formula, symmetry, case, method, remark, result
CuBa, No. 194, at the r2SCAN equilibrium geometry, LAK, "without dispersion, so weakly bound layers or chains may lie too far apart", "resistivity–mean free path product for transport along a, constant-λ approximation 31.2 ×10⁻¹⁶ Ω m²; product of bulk resistivity and electron mean free path for current along c, with constant mean free path 34.1 ×10⁻¹⁶ Ω m²; resistivity times electron mean free path (same λ for all states, from the directional mean of the conductivity) 32.1 ×10⁻¹⁶ Ω m²"
NbRh, P4/mmm, r2SCAN structure, DFT (PBEsol), the lattice has imaginary phonons at 295 K in one or more functionals, "resistivity–mean free path product for transport along a, constant-λ approximation 5.82 ×10⁻¹⁶ Ω m²; product of bulk resistivity and electron mean free path for current along c, with constant mean free path 5.71 ×10⁻¹⁶ Ω m²; resistivity times electron mean free path (same λ for all states, from the directional mean of the conductivity) 5.78 ×10⁻¹⁶ Ω m²"
LuGa3, Pm-3m, r2SCAN structure, DFT (PBEsol), -, ρ₀λ product (constant mean free path approximation) 9.12 ×10⁻¹⁶ Ω m²
PtLi, No. 187, at the r2SCAN equilibrium geometry, r2SCAN meta-GGA, -, "resistivity–mean free path product for transport along a, constant-λ approximation 7.17 ×10⁻¹⁶ Ω m²; product of bulk resistivity and electron mean free path for current along c, with constant mean free path 33.4 ×10⁻¹⁶ Ω m²; resistivity times electron mean free path (same λ for all states, from the directional mean of the conductivity) 9.72 ×10⁻¹⁶ Ω m²"
CaAuAl, Pnma, "r2SCAN structure, axes b < a < c", r2SCAN meta-GGA, -, "resistivity–mean free path product for transport along a, constant-λ approximation 26.2 ×10⁻¹⁶ Ω m²; (ρ₀λ)_b, constant mean free path 16.7 ×10⁻¹⁶ Ω m²; product of bulk resistivity and electron mean free path for current along c, with constant mean free path 19.7 ×10⁻¹⁶ Ω m²; resistivity times electron mean free path (same λ for all states, from the directional mean of the conductivity) 20.1 ×10⁻¹⁶ Ω m²"
Sn2Cu2Sr, No. 12, "crystal structure from r²SCAN, cell edges b, c, a in order of increasing length", r2SCAN meta-GGA, -, "resistivity times electron mean free path (same λ for all states, from the directional mean of the conductivity) 15.7 ×10⁻¹⁶ Ω m²"
InPtSr, No. 62, "r²SCAN geometry, b < a < c setting", HSE06 hybrid DFT, -, "resistivity–mean free path product for transport along a, constant-λ approximation 22.5 ×10⁻¹⁶ Ω m²; (ρ₀λ)_b, constant mean free path 12.4 ×10⁻¹⁶ Ω m²; product of bulk resistivity and electron mean free path for current along c, with constant mean free path 29.0 ×10⁻¹⁶ Ω m²; resistivity times electron mean free path (same λ for all states, from the directional mean of the conductivity) 18.8 ×10⁻¹⁶ Ω m²"
Ta3B2, No. 127, -, DFT (PBEsol), not checked against measurements, "resistivity–mean free path product for transport along a, constant-λ approximation 17.2 ×10⁻¹⁶ Ω m²; product of bulk resistivity and electron mean free path for current along c, with constant mean free path 11.0 ×10⁻¹⁶ Ω m²; ρλ averaged over directions at constant λ 14.5 ×10⁻¹⁶ Ω m²"
La2H5, No. 141, at the r2SCAN equilibrium geometry, r2SCAN + spin-orbit coupling, -, "resistivity–mean free path product for transport along a, constant-λ approximation 51.2 ×10⁻¹⁶ Ω m²; product of bulk resistivity and electron mean free path for current along c, with constant mean free path 27.5 ×10⁻¹⁶ Ω m²; resistivity times electron mean free path (same λ for all states, from the directional mean of the conductivity) 39.8 ×10⁻¹⁶ Ω m²"
CsCl-type TlLi, -, at the r2SCAN equilibrium geometry, r2SCAN + spin-orbit coupling, -, ρ₀λ product (constant mean free path approximation) 10.9 ×10⁻¹⁶ Ω m²
Ga8Cu3Lu3, No. 71, "r²SCAN geometry, a < b < c setting", r2SCAN + spin-orbit coupling, -, "resistivity–mean free path product for transport along a, constant-λ approximation 23.5 ×10⁻¹⁶ Ω m²; (ρ₀λ)_b, constant mean free path 21.2 ×10⁻¹⁶ Ω m²; product of bulk resistivity and electron mean free path for current along c, with constant mean free path 33.6 ×10⁻¹⁶ Ω m²; resistivity times electron mean free path (same λ for all states, from the directional mean of the conductivity) 25.1 ×10⁻¹⁶ Ω m²"
LuAlB4, Pbam, "r2SCAN structure, axes c < a < b", r2SCAN + spin-orbit coupling, -, "resistivity–mean free path product for transport along a, constant-λ approximation 33.2 ×10⁻¹⁶ Ω m²; (ρ₀λ)_b, constant mean free path 33.2 ×10⁻¹⁶ Ω m²; product of bulk resistivity and electron mean free path for current along c, with constant mean free path 13.6 ×10⁻¹⁶ Ω m²; resistivity times electron mean free path (same λ for all states, from the directional mean of the conductivity) 22.4 ×10⁻¹⁶ Ω m²"
MgAl2, I41/amd, r2SCAN structure, r2SCAN meta-GGA, -, "resistivity–mean free path product for transport along a, constant-λ approximation 7.28 ×10⁻¹⁶ Ω m²; product of bulk resistivity and electron mean free path for current along c, with constant mean free path 8.37 ×10⁻¹⁶ Ω m²; resistivity times electron mean free path (same λ for all states, from the directional mean of the conductivity) 7.61 ×10⁻¹⁶ Ω m²"
rammelsbergite (nickel diarsenide), -, "at the r2SCAN equilibrium geometry, lattice constants ordered c < a < b", HSE06 hybrid DFT, -, "resistivity–mean free path product for transport along a, constant-λ approximation 19.8 ×10⁻¹⁶ Ω m²; (ρ₀λ)_b, constant mean free path 19.1 ×10⁻¹⁶ Ω m²; product of bulk resistivity and electron mean free path for current along c, with constant mean free path 15.5 ×10⁻¹⁶ Ω m²; resistivity times electron mean free path (same λ for all states, from the directional mean of the conductivity) 17.9 ×10⁻¹⁶ Ω m²"
Au2YSi2, No. 139, -, TASK, not checked against measurements, "resistivity–mean free path product for transport along a, constant-λ approximation 18.7 ×10⁻¹⁶ Ω m²; product of bulk resistivity and electron mean free path for current along c, with constant mean free path 16.4 ×10⁻¹⁶ Ω m²; ρλ averaged over directions at constant λ 17.9 ×10⁻¹⁶ Ω m²"
CrB-type calcium monosilicide, -, -, r2SCAN meta-GGA, not checked against measurements, "resistivity–mean free path product for transport along a, constant-λ approximation 31.5 ×10⁻¹⁶ Ω m²; (ρ₀λ)_b, constant mean free path 53.3 ×10⁻¹⁶ Ω m²; product of bulk resistivity and electron mean free path for current along c, with constant mean free path 21.6 ×10⁻¹⁶ Ω m²; ρλ averaged over directions at constant λ 31.0 ×10⁻¹⁶ Ω m²"
B2 nickel beryllide, -, at the r2SCAN equilibrium geometry, LAK, the lattice has imaginary phonons at 295 K in one or more functionals, ρ₀λ product (constant mean free path approximation) 8.64 ×10⁻¹⁶ Ω m²
Rh5Si3, No. 55, "at the r2SCAN equilibrium geometry, lattice constants ordered c < a < b", DFT (PBEsol), -, "resistivity–mean free path product for transport along a, constant-λ approximation 16.7 ×10⁻¹⁶ Ω m²; (ρ₀λ)_b, constant mean free path 27.6 ×10⁻¹⁶ Ω m²; product of bulk resistivity and electron mean free path for current along c, with constant mean free path 15.9 ×10⁻¹⁶ Ω m²; resistivity times electron mean free path (same λ for all states, from the directional mean of the conductivity) 18.9 ×10⁻¹⁶ Ω m²"
GaAu, No. 62, "r²SCAN geometry, b < a < c setting", r2SCAN meta-GGA, -, "resistivity–mean free path product for transport along a, constant-λ approximation 9.41 ×10⁻¹⁶ Ω m²; (ρ₀λ)_b, constant mean free path 14.9 ×10⁻¹⁶ Ω m²; product of bulk resistivity and electron mean free path for current along c, with constant mean free path 18.8 ×10⁻¹⁶ Ω m²; resistivity times electron mean free path (same λ for all states, from the directional mean of the conductivity) 13.3 ×10⁻¹⁶ Ω m²"
BaAlGe, P-6m2, r2SCAN structure, LAK, the lattice has imaginary phonons at 295 K in one or more functionals, "resistivity–mean free path product for transport along a, constant-λ approximation 19.0 ×10⁻¹⁶ Ω m²; product of bulk resistivity and electron mean free path for current along c, with constant mean free path 42.2 ×10⁻¹⁶ Ω m²; resistivity times electron mean free path (same λ for all states, from the directional mean of the conductivity) 23.2 ×10⁻¹⁶ Ω m²"
MoHfSi, No. 62, "r²SCAN geometry, b < a < c setting", HSE06 hybrid DFT, -, "resistivity–mean free path product for transport along a, constant-λ approximation 22.8 ×10⁻¹⁶ Ω m²; (ρ₀λ)_b, constant mean free path 28.1 ×10⁻¹⁶ Ω m²; product of bulk resistivity and electron mean free path for current along c, with constant mean free path 23.7 ×10⁻¹⁶ Ω m²; resistivity times electron mean free path (same λ for all states, from the directional mean of the conductivity) 24.7 ×10⁻¹⁶ Ω m²"
In9Ir2Ba, No. 191, at the r2SCAN equilibrium geometry, HSE06 hybrid DFT, -, "resistivity–mean free path product for transport along a, constant-λ approximation 51.6 ×10⁻¹⁶ Ω m²; product of bulk resistivity and electron mean free path for current along c, with constant mean free path 32.2 ×10⁻¹⁶ Ω m²; resistivity times electron mean free path (same λ for all states, from the directional mean of the conductivity) 43.0 ×10⁻¹⁶ Ω m²"
La6Ge3I5, No. 12, "crystal structure from r²SCAN, cell edges b, c, a in order of increasing length", DFT (PBEsol), "without dispersion, so weakly bound layers or chains may lie too far apart", "resistivity times electron mean free path (same λ for all states, from the directional mean of the conductivity) 70.1 ×10⁻¹⁶ Ω m²"
TiRuSi, Pnma, "r2SCAN structure, axes b < a < c", DFT (PBEsol), -, "resistivity–mean free path product for transport along a, constant-λ approximation 65.4 ×10⁻¹⁶ Ω m²; (ρ₀λ)_b, constant mean free path 46.4 ×10⁻¹⁶ Ω m²; product of bulk resistivity and electron mean free path for current along c, with constant mean free path 45.7 ×10⁻¹⁶ Ω m²; resistivity times electron mean free path (same λ for all states, from the directional mean of the conductivity) 51.1 ×10⁻¹⁶ Ω m²"
HfGeTe, No. 129, at the r2SCAN equilibrium geometry, r2SCAN meta-GGA, -, "resistivity–mean free path product for transport along a, constant-λ approximation 20.9 ×10⁻¹⁶ Ω m²; product of bulk resistivity and electron mean free path for current along c, with constant mean free path 252 ×10⁻¹⁶ Ω m²; resistivity times electron mean free path (same λ for all states, from the directional mean of the conductivity) 30.1 ×10⁻¹⁶ Ω m²"
C14 Laves phase Ru2Zr, -, at the r2SCAN equilibrium geometry, r2SCAN + spin-orbit coupling, -, "resistivity–mean free path product for transport along a, constant-λ approximation 18.6 ×10⁻¹⁶ Ω m²; product of bulk resistivity and electron mean free path for current along c, with constant mean free path 13.3 ×10⁻¹⁶ Ω m²; resistivity times electron mean free path (same λ for all states, from the directional mean of the conductivity) 16.4 ×10⁻¹⁶ Ω m²"
CsCl-type PbLi, -, -, DFT (PBEsol), not checked against measurements; the phonons aren't converged; the lattice has imaginary phonons at 295 K in one or more functionals, ρ₀λ product (constant mean free path approximation) 8.31 ×10⁻¹⁶ Ω m²
Be5Sc, No. 191, at the r2SCAN equilibrium geometry, LAK, -, "resistivity–mean free path product for transport along a, constant-λ approximation 11.9 ×10⁻¹⁶ Ω m²; product of bulk resistivity and electron mean free path for current along c, with constant mean free path 11.6 ×10⁻¹⁶ Ω m²; resistivity times electron mean free path (same λ for all states, from the directional mean of the conductivity) 11.8 ×10⁻¹⁶ Ω m²"
ScCu2, I4/mmm, r2SCAN structure, r2SCAN meta-GGA, -, "resistivity–mean free path product for transport along a, constant-λ approximation 13.2 ×10⁻¹⁶ Ω m²; product of bulk resistivity and electron mean free path for current along c, with constant mean free path 15.9 ×10⁻¹⁶ Ω m²; resistivity times electron mean free path (same λ for all states, from the directional mean of the conductivity) 14.0 ×10⁻¹⁶ Ω m²"
La2B3Cl, No. 187, at the r2SCAN equilibrium geometry, HSE06 hybrid DFT, -, "resistivity–mean free path product for transport along a, constant-λ approximation 57.6 ×10⁻¹⁶ Ω m²; product of bulk resistivity and electron mean free path for current along c, with constant mean free path 34.2 ×10⁻¹⁶ Ω m²; resistivity times electron mean free path (same λ for all states, from the directional mean of the conductivity) 46.9 ×10⁻¹⁶ Ω m²"
α-Zr, P63/mmc, r2SCAN structure, DFT (PBEsol), -, "resistivity–mean free path product for transport along a, constant-λ approximation 15.5 ×10⁻¹⁶ Ω m²; product of bulk resistivity and electron mean free path for current along c, with constant mean free path 10.7 ×10⁻¹⁶ Ω m²; resistivity times electron mean free path (same λ for all states, from the directional mean of the conductivity) 13.5 ×10⁻¹⁶ Ω m²"
Zn5Ca, No. 191, -, r2SCAN + spin-orbit coupling, not checked against measurements, "resistivity–mean free path product for transport along a, constant-λ approximation 12.5 ×10⁻¹⁶ Ω m²; product of bulk resistivity and electron mean free path for current along c, with constant mean free path 11.1 ×10⁻¹⁶ Ω m²; ρλ averaged over directions at constant λ 12.0 ×10⁻¹⁶ Ω m²"